* (11-20)-oriented FePt2Au surface [R-3m], slab thickness = 5.5 Å: HSE12s electronic DOS in a window of about ±0.2 eV centered on the Fermi energy 0.263 states/eV per atom, spin polarization P close to the Fermi level -26.05 %, maximum spin magnetic moment on a single atom 3.583 Bohr magnetons
* (100)-oriented CaCo2Sb2 surface [I4/mmm], slab thickness = 8.5 Å: r²SCAN γ_surf 0.7 J/m^2
* InAl2P2Sb [P3m1]: r2SCAN-L (remark: doubtful: the gap is so narrow that the bands may be crossed or inverted) calculated smallest valence-to-conduction band gap at the same k-point 0.031 eV
* pilsenite (Bi4Te3) [R-3m], Sn at the Bi position (6-fold site), 1 in every 16 substituted: HSE energy of substitution -0.1 eV
* FrTl2In [P2_1/m], neutral vacancy on the In sublattice, 32-atom supercell, elemental reference states: PET-MAD-S 1.6 (machine-learned potential) defect formation energy 0.5 eV
* Zr4AuGe [P4/mcc]: GGA-PBEsol formation enthalpy -0.6 eV atom⁻¹
* YAgCuIn [F-43m]: HSE electronic DOS in a window of about ±0.4 eV centered on the Fermi energy 0.274 states/eV per atom
* (10-10)-oriented Ti2ZnN surface [P6_3/mmc], slab thickness = 7.8 Å: HSE E_vac − E_F 3.9 eV
* WPO5 [C2/c], N at the O position (site 3 of 3), 1 in every 20 substituted: GGA-PBEsol electronic DOS in a window of about ±0.4 eV centered on the Fermi energy 0.384 states/eV per atom
* CdSbO2F [P2_1/m]: r2SCAN+D4 formation enthalpy -1.7 eV atom⁻¹
* chalcopyrite CuGaSe2 [I-42d], W at the Ga position, 1 in every 8 substituted: HISS calculated largest spacing between adjacent energy levels near the Fermi level 1.223 eV, calculated electronic gap between occupied and empty levels 1.223 eV, net μ_spin per cell 1 Bohr magnetons, maximum spin magnetic moment on a single atom 0.685 Bohr magnetons [experiment: undoped CuGaSe2 (chalcopyrite, I-42d): band gap = 1.7 eV (direct)]
* Sr2Al7Si [P-4m2]: HSE12s electronic DOS in a window of about ±0.4 eV centered on the Fermi energy 0.250 states/eV per atom
* (110)-oriented TaRh2Ga surface [P4/mmm], slab thickness = 4.1 Å: r2SCAN+SOC electronic DOS in a window of about ±0.2 eV centered on the Fermi energy 0.680 states/eV per atom
* PtPd3Sb [C2/m]: HSE electronic DOS in a window of about ±0.4 eV centered on the Fermi energy 0.409 states/eV per atom
* (100)-oriented Cu2InAlTe4 surface [I-42m], slab thickness = 12.2 Å: GGA-PBEsol γ_surf 0.6 J/m^2
* (010)-oriented Mg2CdZnS4 surface [Cm], slab thickness = 6.0 Å: r²SCAN electron affinity χ 3.2 eV